Calculated properties

| compound | space group | system | theory | remark | result |
|---|---|---|---|---|---|
| Sc₅ZrRh₄ | P4/mmm, No. 123 | Y replacing Sc (site 1 of 3), substituted fraction x = 1/20 | GGA-PBEsol | - | substitutional energy 0.64 eV |
| HfNb₂B₄ | Immm, No. 71 | - | GGA-PBEsol | - | frequency of the lowest Γ-point optical mode (negative values denote imaginary frequencies) 176.2 cm⁻¹ |
| Cu₂InAlS₄ (100) | I4̄2m, No. 121 | 5.4 Å thick film | r2SCAN meta-GGA | - | electron affinity χ 3.76 eV |
| MgLa₂Zn₃Al₄ | P4̄m2, No. 115 | neutral native Zn interstitial, 30-atom supercell, referenced to the pure elements | optPBE-vdW | doubtful: it includes the strain energy of another functional's geometry | E_f 1.67 eV |
| Y₃InN₂ | P6₃/mmc, No. 194 | Gd replacing Y (6-fold site), substituted fraction x = 1/18 | GGA-PBEsol | - | substitutional energy 0.23 eV |
| Ba₂Ag₂SeTeF₂ | P4mm, No. 99 | S replacing Te, substituted fraction x = 1/4 | HSE06 hybrid DFT | - | calculated widest gap in the density of states around EF 2.203 eV; calculated highest occupied to lowest unoccupied eigenvalue gap 2.203 eV |
| Pb₂CdSnS₄ | Pmm2, No. 25 | - | revPBE0 | - | calculated widest gap in the density of states around EF 0.774 eV; calculated highest occupied to lowest unoccupied eigenvalue gap 0.774 eV |
| Hf₂Mo₂C₃ | C2/m, No. 12 | - | HSE12s | - | D(E) averaged from about 0.2 eV below to about 0.2 eV above EF 0.344 states/eV per atom |
| Sn3GeSi2 | Cm | (010) surface, 8.5 Å film, hydrogen-capped | HISS | - | calculated bandgap 1.86 eV |
| CuAg3Si2S2Se4 | P1 | - | PET-OMAD-S (machine-learned potential) | - | bulk modulus B0 56 GPa |
| CaScAuTe₃ (110) | P2₁/m, No. 11 | 10.9 Å thick film | GGA-PBEsol | - | mean nearest-neighbour distance 2.810 Å; slab thickness d between the centres of the outermost atoms 10.07 Å; closest atom–atom distance 2.648 Å |
| Hf₂TaSe₆ | R3̄, No. 148 | - | r2SCAN+rVV10 | - | D(E) averaged from about 0.4 eV below to about 0.4 eV above EF 0.381 states/eV per atom |
| AcYTl₂Se₄ | P2/m, No. 10 | neutral Y-on-Tl antisite defect (site 1 of 2), 32-atom supercell, referenced to the pure elements | MACE-MPA-0 (machine-learned potential) | - | E_f -1.33 eV |
| In2PSb | Cm | (010) surface, 10.9 Å film | GGA-PBEsol | - | calculated min. direct gap 0.843 eV |
| Sc₂PbZrO₆ | R3, No. 146 | neutral native Pb interstitial, 30-atom supercell, referenced to the pure elements | GGA-PBEsol | - | E_f 5.76 eV |
| MgAsSe₃ | R3̄, No. 148 | - | PBEsol+D3 | - | formation enthalpy -0.51 eV per atom |